DFT results

interstitial H near the Al₂O₃/GaN(0001) interface, 4.6 Å into the amorphous Al2O3 from interface 2, the N face, (000-1), of GaN against Al2O3, bonded to 1 O at charge +1, bonded to 1 Al at charge -1; DFT-HSE06 (remark: one site in one model; one charge is only metastable; its depth differs with its charge; this method missed its lab check); transition level above valence band of GaN (+1/0) 4.62 eV; transition level below conduction band of GaN (+1/0) -1.41 eV; transition level above valence band of amorphous Al2O3 (+1/0) 5.58 eV; transition level below conduction band of amorphous Al2O3 (+1/0) -0.14 eV
interstitial H near the interface of pseudomorphic Al0.25Ga0.75N on GaN(0001), 2.5 Å into the GaN from interface 2, the N face, (000-1), of GaN against Al0.25Ga0.75N, bonded to 1 N at charge +1, bonded to 3 Ga at charge -1; DFT-HSE06 (remark: one site in one model; one charge is only metastable; this method missed its lab check); transition level above valence band of GaN (+1/0) 3.72 eV; transition level below conduction band of GaN (+1/0) -0.51 eV; transition level above valence band of Al0.25Ga0.75N (+1/0) 3.91 eV; transition level below conduction band of Al0.25Ga0.75N (+1/0) -0.20 eV
interstitial H near the interface of SiO2 on the polar faces of GaN, 0.1 Å into the amorphous SiO2 from interface 2, the N face, (000-1), of GaN against SiO2, bonded to 1 N at charge +1, bonded to 1 Si at charge -1; DFT-r2SCAN (remark: one site in one model; one charge is only metastable; the H stays a proton, with its electrons on the stack's own atoms; the same calculation in HSE06 missed its lab check); transition level above valence band of GaN (+1/0) 3.34 eV
N vacancy near the Si₃N₄/polar-GaN interfaces, 6.0 Å into the GaN from interface 2, the N face, (000-1), of GaN against Si3N4, at a site bonded to 4 Ga; DFT-HSE06 (remark: one site in one model; a metastable level; this method missed its lab check); transition level above valence band of GaN (+3/+2) 0.40 eV; transition level below conduction band of GaN (+3/+2) 2.81 eV; transition level above valence band of amorphous Si3N4 (+3/+2) 0.16 eV; transition level below conduction band of amorphous Si3N4 (+3/+2) 4.29 eV; transition level above valence band of GaN (+2/+1) 0.35 eV; transition level below conduction band of GaN (+2/+1) 2.86 eV